Simulation summary

bare Pt(111), surface Pt atom (bonded to 9 Pt, and to N of the adsorbate; 0.4 Å above the adsorbate-free surface's top heavy atom; one of 3 alike) beside intact adsorbed HfCp(NMe2)3, coverage 0.94 per nm²
functional: r2SCAN ΔSCF on r2SCAN+rVV10 geometries
remark: its lab check passed, but had no case like this
core-level Pt 4f7/2 binding energy (from the Fermi level, calibrated to one measured line): 71.49 eV
core-level Pt 4f7/2 binding-energy shift (relative to the substrate's own line): 0.42 eV
initial-state part of the Pt 4f7/2 shift (relative to the substrate's own line): 0.29 eV
final-state (screening) part of the Pt 4f7/2 shift (relative to the substrate's own line): 0.13 eV